hexagonal BN (#187), nanosheet, 2 layers by r2SCAN meta-GGA (remark: doubtful) -> electron affinity 1.06 eV; vs expt.: BN (cubic, F-43m): electron affinity -0.3 eV
monoclinic WMo₂S₃Se₃ (#8), nanosheet, 2 layers by PBE+D3(BJ) (remark: doubtful) -> electron affinity 3.51 eV
rhombohedral MgLa₂TiO₆ (#148), (11-20) surface, 11.1 Å film by DFT (PBE) -> electron affinity 2.77 eV
hexagonal-diamond Ge, (11-20) surface, 6.0 Å film, hydrogen-capped by DFT (PBEsol) -> electron affinity 3.06 eV
monoclinic GaAl₃PAs₃ (#8), (010) surface, 10.0 Å film by r2SCAN meta-GGA -> electron affinity 4.43 eV
monoclinic BiSbSeTe₂ (#12), nanosheet, 1 layer by PBE+D3 -> electron affinity 4.21 eV
W2MoS5Se (Cm), sheet, 1 layer by DFT-LDA (remark: doubtful) -> electron affinity 4.26 eV
chalcopyrite AgInSe2 (I-42d), (110) surface, 10.9 Å film by DFT (PBE) -> electron affinity 4.70 eV
monoclinic HgP₄ (#14), (010) surface, 7.8 Å film by PBE0@PBE -> electron affinity 3.90 eV
CuGaSSe (Cc), (010) surface, 7.8 Å film by DFT (PBE) -> electron affinity 4.08 eV
MgZnBr4, sheet by PBEsol+D3(BJ) -> electron affinity 3.34 eV
hexagonal Ba₃GaN₃ (#176), (0001) surface, 8.5 Å film by PBE0@PBE -> electron affinity 1.78 eV
rutile SnO2 (P42/mnm), (110) surface, 6.7 Å film by DFT-LDA -> electron affinity 6.86 eV; vs expt.: SnO2 (P42/mnm): electron affinity 4.8 eV
tetragonal Al₅PAs₄ (#119), (100) surface, 4.0 Å film by DFT (PBEsol) -> electron affinity 3.77 eV
rhombohedral BiSbSe₂Te (#160), nanosheet, 1 layer by HSE06 hybrid DFT (remark: doubtful) -> electron affinity 4.54 eV
triclinic NbSeSBr₂ (#2), nanosheet, 2 layers by PBE+D3(BJ) -> electron affinity 3.81 eV
tetragonal KLaHf₂O₆ (#121), (100) surface, 8.5 Å film by DFT (PBEsol) -> electron affinity 2.29 eV
orthorhombic HfZrO₄ (#59), (010) surface, 5.4 Å film by HSE06@PBE -> electron affinity 1.66 eV
orthorhombic Hg₂ZnTe₃ (#44), (010) surface, 13.8 Å film by r2SCAN meta-GGA -> electron affinity 4.26 eV
3R-WS2 (R3m), sheet, 2 layers by PBE0@PBE (remark: doubtful) -> electron affinity 3.22 eV
zinc-blende InP (#216), (110) surface, 12.6 Å film by DFT (PBE) -> electron affinity 4.19 eV; vs expt.: electron affinity 4.38 eV (single crystal, (110) face, photoelectric threshold minus gap)
rhombohedral BiSbTe₃ (#160), nanosheet, 2 layers by PBEsol+D3(BJ) -> electron affinity 4.25 eV
cotunnite-type BaH₂, (001) surface, 11.6 Å film by DFT (PBEsol) -> electron affinity 1.25 eV
Al2CS (P3m1), (11-20) surface, 5.2 Å film by DFT (PBE) -> electron affinity 3.70 eV